Calculations on Li8PbO6 (R-3, no. 148) with WC yield a calculated bandgap energy of 2.54 eV.